Computed values

[PBEsol+D3(BJ)] BiSbTe3 in #160, ultrathin sheet, 3-layer-thick film: E_vac − E_CBM = 4.5 eV
[PET-OMat-S (machine-learned potential)] Li2PdH4 in I4/mmm: frequency of the lowest Γ-point optical mode (negative values denote imaginary frequencies) = 222.1 cm-1
[r²SCAN+rVV10] BiSb3Te6 in #8, ultrathin sheet, 1L: E_vac − E_CBM = 4.2 eV
[DFT (PBEsol)] CoNiSi4 in #12, (100) slab, 12.3 Å thick film: surface energy per unit area = 1.5 J/m^2
[DFT (PBEsol)] Ga2AsBi in #160, neutral native gallium interstitial, supercell of 28 atoms: near-Fermi-level density of states (DOS, window half-width ≈ 0.4 eV) = 0.133 states/eV per atom
[r2SCAN meta-GGA] Ga2NAs in R3m, (11-20) surface, 7.2 Å film: E_vac − E_CBM = 4.4 eV
[HSEsol] GeSi5N8 in #6, neutral nitrogen monovacancy (site 6 of 8), supercell of 28 atoms: calculated E_LUMO − E_HOMO = 0.000 eV
[HSE06 hybrid DFT] rhombohedral antimony telluride in #166, ultrathin sheet, 3-layer-thick film: calculated energy gap = 0.6 eV; vs measured: bulk Sb2Te3 (tetradymite, R-3m): band gap = 0.3 eV (298 K)